MoNa₂O₆Ti (space group Pmm2); PBE (remark: doubtful); hole eff. mass (directional harmonic avg.) 1.729 m_0